- PbN3I in P2_1/m: PBEsol RI at 193 nm 1.163, optical constant k at λ = 193 nm 1.672, n_avg (long-wavelength limit, mean over directions) 2.597
- MnMoAs2 in Pmn21, spins parallel: r2SCAN net magnetic moment μ 0.76 μ_B/atom
- copper vanadium telluride Cu2VTe3 in P2_1/m: rev-vdW-DF2 formation energy per atom -0.16 eV atom⁻¹
- intermetallic NiCu in C2: PBEsol length of lattice vector a 8.604 Å, b 4.956 Å, lattice constant c 4.303 Å, density ρ 9.402 g/cc, mean nearest-neighbour (NN) spacing 2.459 Å, angle β between the conventional lattice vectors a and c 109.7 °
- bismuth tantalum oxide Bi2Ta2O7 in Fd-3m: PET-OMat-S (machine-learned potential) B0 160 GPa
- intermetallic NiAu2 in Cmcm: PBEsol (remark: doubtful: two programs disagree under PBEsol) RI at 193 nm 1.555
- ordered SnS1.25Se0.5Te0.25 in P3m1, uniaxial ε_[11-20] = -2.25%, ε⊥ = 0: rev-vdW-DF2 DOS within ~0.4 eV of EF 0.195 states/eV per atom, total energy per atom referenced to zero strain 4.010 meV atom⁻¹, axial stress under uniaxial loading (tensile positive) -2.303 GPa
- C30H18 in C2/c, P = 6 GPa: r2SCAN+D4 calculated E_gap 0.99 eV
- niobium sulfide NbS2, two-dimensional (2D) nanosheet: PBEsol (remark: without LO-TO splitting) maximum zone-center phonon frequency (no LO-TO splitting) 403 1/cm
- calcium silver phosphide CaAg4P2 in Cmmm: PET-MAD-S 1.6 (machine-learned potential) volume 18.5 A^3/atom
- strontium niobium ruthenium oxide Sr8NbRuO12 in R-3: r2SCAN net magnetic moment μ 0.05 μ_B/atom
- ordered KTa0.75Nb0.25O3 in Im-3m, +1% (111) biaxial strain: MACE-MPA-0 (machine-learned potential) total energy per atom referenced to zero strain 2.588 meV atom⁻¹, average of the two in-plane principal stresses (tension taken as positive) 3.129 GPa